- Na2MnSnO4 (P2/m), ferromagnetic (001) sheets with alternating magnetization: DFT (r2SCAN) unit-cell edge length a 5.536 Å, length of lattice vector b 3.175 Å, unit-cell parameter c 5.689 Å, crystal density 4.981 g/cc, avg. NN distance r_NN 2.175 Å
- Fe3CoNi8 (Cmmm), (001) in-plane biaxial strain of +1%: DFT (PBEsol) density of states within about 0.4 eV of the Fermi energy 0.847 states/eV per atom, spin polarisation in the vicinity of the Fermi level -58.62 %, max. atomic spin moment m_s 2.808 Bohr magnetons, elastic strain energy 1.748 meV/atom, mean in-plane stress (negative in compression) 2.795 GPa
- Ag2RuBr6 (R-3): DFT-LDA (remark: doubtful) ΔE_f -0.68 eV atom⁻¹
- MgLa2Cu3Al4 (P-4m2): PET-OMAD-S (machine-learned potential) (remark: doubtful: it relaxed to a cell whose proportions differ from the given one's by over 8%; without LO-TO splitting) highest optical phonon frequency at Γ 327 cm⁻¹
- ordered Si0.5Sn0.5 (I-4), (001) in-plane biaxial strain of +1.6%: BEEF-vdW (remark: doubtful: the gap is so narrow that the bands may be inverted) average electron effective mass 0.02 m₀
- Li3N (Cmcm): mTASK median photon energy hν for optical transitions 7.196 eV
- NiCu4 (P42/m), at 4 GPa: EAM (force field) volume per atom 11.4 Å³ per atom
- NiPt (P2/m), ε_[001] = +1%, uniaxial: MACE-MPA-0 (machine-learned potential) elastic strain energy 0.859 meV/atom, stress along the uniaxial loading direction (positive for tension) 2.028 GPa
- Gd2Co2B3C (P1), external pressure of 1.5 GPa: DFT (PBEsol) unit-cell edge length a 3.744 Å, length of lattice vector b 3.799 Å, unit-cell parameter c 7.302 Å, crystal density 7.726 g/cc, avg. NN distance r_NN 1.924 Å, shortest Gd nearest-neighbour distance 2.638 Å
- Nb2CoAl4 (Cm), no spin: HSEsol theoretical E_g 0.00 eV
- γ-MoC (P-6m2), ε_[1-100] = +1%, uniaxial: MACE-MPA-0 (machine-learned potential) elastic strain energy 1.294 meV/atom, stress along the uniaxial loading direction (positive for tension) 4.018 GPa
- Co7Al (Fm-3m), (001) in-plane biaxial strain of +2.25%: DFT (r2SCAN) density of states within about 0.2 eV of the Fermi energy 0.615 states/eV per atom, spin polarisation in the vicinity of the Fermi level -56.17 %, max. atomic spin moment m_s 1.912 Bohr magnetons